First-principles data

Calculations on monoclinic BaMgF₂Br₂ (space group Cm, monoclinic) (on the lattice of BaMgF2Cl2) with RPBE yield a m_e* of 0.94 mₑ.
Calculations on monoclinic Ge₈S₂Se₅Te (space group Pm, monoclinic) (+2% uniaxial strain along [100], other dimensions held) with LDA (remark: doubtful) yield a m_e* of 0.26 mₑ.